orthorhombic Pd₂B(110) deposited on monoclinic ZrO₂(111̄) / r2SCAN+rVV10 with HSE06 band edges (remark: this method failed a lab check: a barrier's change between two metals on one substrate) / electron barrier height: 1.55 eV / hole barrier height: 3.65 eV
Mg₂Au/AlN(0001) interface / r2SCAN with HSE06 band edges (remark: this method failed its lab check) / electron barrier height: 2.38 eV / hole barrier height: 3.23 eV
Ag/AlGaN₂(101̄0) interface / r2SCAN with HSE06 band edges (remark: this method failed its lab check) / electron barrier height: 2.21 eV / hole barrier height: 1.97 eV
ZrW₂/SiGe(100) interface / r2SCAN with HSE06 band edges (remark: this method failed its lab check) / electron barrier height: 0.51 eV / hole barrier height: 0.53 eV
delafossite PtCoO₂(112̄0) deposited on tetragonal Zr₃GeO₈(101) / r2SCAN+rVV10 with HSE06 band edges (remark: this method failed a lab check: a barrier's change between two metals on one substrate) / electron barrier height: 2.73 eV / hole barrier height: 2.98 eV
orthorhombic AuSn₄(001) deposited on rhombohedral Al₄C₃(0001) / r2SCAN+rVV10 with HSE06 band edges (remark: this method failed a lab check: a barrier's change between two metals on one substrate) / electron barrier height: 0.58 eV / hole barrier height: 1.56 eV
substitutional Y on the Ti site at the C49-TiSi₂(010)/Si₀.₅Ge₀.₅(001) interface, areal density 1.62 × 10¹⁴ cm⁻² / hybrid DFT (HSE06) (remark: an idealized interface; the same calculation in r2SCAN failed its lab check) / electron injection barrier at the contact: 0.47 eV / hole barrier height: 0.46 eV
amorphous In0.5Y0.5O1.29N0.14 on GaN / r2SCAN with hybrid band edges (remark: a learned potential made the glass; this method failed a lab check: barrier for electrons) / ΔE_c (insulator relative to the semiconductor): -0.467 eV
PtGe2 on CdS(10-10) / r2SCAN with HSE06 band edges (remark: this method failed a lab check: a barrier's change between two contacts on one III–V crystal; this method failed a lab check: a barrier's change between two nitrides or other such compounds on Si or Ge) / electron barrier height: 0.39 eV / hole barrier height: 1.77 eV
1T-PdTe₂(0001) deposited on orthorhombic MoO₃(100) / r2SCAN+rVV10 with HSE06 band edges (remark: this method failed a lab check: a barrier's change between two metals on one substrate) / electron barrier height: 0.27 eV / hole barrier height: 2.93 eV
hexagonal Ti₂GaC(0001) deposited on tetragonal AlGaAs₂(112) [zincblende (110)] / r2SCAN+rVV10 with HSE06 band edges (remark: this method failed a lab check: a barrier's change between two metals on one substrate) / electron barrier height: 0.71 eV / hole barrier height: 1.04 eV
Ti₃Pt₅/Si(110) interface / r2SCAN with HSE06 band edges (remark: this method failed its lab check) / electron barrier height: 0.62 eV / hole barrier height: 0.50 eV
VSe₂/ZrS₂ monolayer / r2SCAN+rVV10 with HSE06 band edges (remark: this method failed a lab check: a barrier's change between two contacts, against spectra) / electron barrier height: 0.34 eV / hole barrier height: 1.646 eV
CoAl(110)/HfO₂(210) (polar orthorhombic hafnia type) stack / r2SCAN+rVV10 with HSE06 band edges / electron barrier height: 2.29 eV
Ru/ZnO(0001̄) interface / r2SCAN with HSE06 band edges (remark: this method failed its lab check) / electron barrier height: 0.55 eV / hole barrier height: 1.95 eV; vs experimental value: Ru on ZnO: Schottky barrier for electrons 0.76 eV (film)
Hf₀.₇Nb₀.₃O₁.₈₄N₀.₂ deposited on GaN / r2SCAN with hybrid band edges (remark: a learned potential made the glass; this method failed a lab check: barrier for electrons) / ΔE_c (insulator relative to the semiconductor): 0.959 eV